compound & space group & functional & remark & energy of formation [eV/atom] & lab value \\
\hline
RuNiSi$_{4}$ & R-3m & LDA & doubtful: it includes the strain energy of another functional's geometry & -0.41 & - \\
B$_{4}$SbAs$_{3}$ & P-43m & GGA-PBEsol & - & 0.12 & - \\
TiNbCN & Cm & GGA-PBEsol & - & -1.22 & - \\
InGa2As3 & P63mc & SevenNet-l3i5+D3(BJ) (machine-learned potential) & - & -0.24 & - \\
KC8 & Fddd & rVV10 & doubtful: it includes the strain energy of another functional's geometry & -0.15 & formation enthalpy = -32.5 kJ/mol (from graphite and excess metal) \\
ZrTi3O8 & C222 & GGA-PBE & - & -3.15 & - \\
ScGe$_{2}$SbS$_{5}$ & P3m1 & LDA & - & -0.81 & - \\
half-Heusler TiPtGe & F-43m & PET-MAD-S 1.6+D3(BJ) (machine-learned potential) & - & -0.97 & - \\
In$_{2}$AlN$_{2}$As & P3m1 & PBEsol+D3(BJ) & - & -0.14 & - \\
TaNb$_{3}$As$_{2}$P$_{2}$ & Cm & GGA-PBEsol & doubtful: it includes the strain energy of another functional's geometry & -0.89 & - \\
Ba2CuS3 & P-6 & PW91 & doubtful: it includes the strain energy of another functional's geometry & -1.23 & - \\
Rb$_{2}$Na$_{2}$PCl & R-3m & GGA-PBE & - & -0.64 & - \\